First-principles data

Formula	Case	Functional	Remark	⟨ICOHP⟩ of I–W bonds, added I bound to 3 W [eV]	Average covalent bond order ICOBI between I and W for newly added I bonded to 3 W
W(110) surface carrying 1.2 adsorbed iodine atoms per nm², with no termination before adsorption	0.85 nm² surface cell	r²SCAN+rVV10	from a provisional projection	-1.98	0.35